DFT results

Crystal; Case; Method; Remark; Result
α-cristobalite SiO2(101) surface with 4.9 single silanols/nm²; "etch step (*O)Si(OH)3 + H3PO4(g) → *OH + Si(OH)3(OPO(OH)2)(g) (H3PO4 breaking the last Si-O back bond; once the site has reacted with 2 H2O), 1.63 nm² surface cell"; r2SCAN+rVV10; this method missed its lab check on barriers; "activation energy from the adsorbed state 1.87 eV; ΔE‡ measured from the separated reactants 0.49 eV"
gas-phase dissociation SiHEt3 → SiHEt2 + C2H5; -; B2GP-PLYP-D3(BJ)//ωB97X-D3(BJ); not checked against measurements; bond cleavage energy at 0 K 3.63 eV
reaction Ru(PhEt)(chd)* + O* → Ru(cyclo[CH2CHCHCHCHCH])(PhEt)* + OH* on Ru(0001) precovered with 5.0 O per nm²; 1.59 nm² cell, PhEt: ethylbenzene, chd: 1,3-cyclohexadiene; r2SCAN+rVV10//rev-vdW-DF2; "the same calculation in rev-vdW-DF2 missed its lab check on clean surfaces' barriers; the clean surface's cell may differ in width"; change in transition-state energy from the clean surface, with both energies relative to the gas 0.81 eV
isolated Ru atom on substrate-free 1T-TiS2 single layer with a cross-layer S vacancy pair on nearest-neighbour top and bottom sites; adsorption site, 46-atom periodic sheet; r2SCAN+rVV10; -; work function of the atom-bearing side 5.49 eV
gaseous Mo(CO)3(OH2); name: aquatricarbonylmolybdenum; ωB97M-V//ωB97X-D3(BJ); not checked against measurements; adiabatic electron affinity Eea 0.75 eV
clean Si(001)-(2×1) with one Sn atom in the nearest equivalent top-layer site not bonded to the reaction site; reaction PH3(g) → PH2* + H* (dissociative adsorption) at the two atoms of one dimer (bare Si and bare Si), 2.36 nm² surface cell; transition-state theory on RPBE//r2SCAN+rVV10; "r2SCAN+rVV10 missed its lab check on barriers; the adsorbed state is at another site"; "log10 of the rate constant in s⁻¹ from the adsorbed state at 400 °C 6.9; log10 of the rate constant in s⁻¹ from the adsorbed state at 600 °C 8.2; log10 of the rate constant in s⁻¹ from the adsorbed state at 800 °C 9.0; log10 of the rate constant in s⁻¹ from the adsorbed state at 1000 °C 9.6"
the gas-phase dissociative ionization e⁻ + ZnEt(NEt2) → ZnEt⁺ + NEt2 + 2 e⁻; -; PBE0-D3(BJ)//ωB97X-D3(BJ); not checked against measurements; thermodynamic energy threshold E_thr at 0 K 9.84 eV
*H2O + *F → *HF + *OH on Cu(111); -; optB88-vdW//rev-vdW-DF2; not checked against measurements; reaction energy for separately adsorbed reactants and products 0.27 eV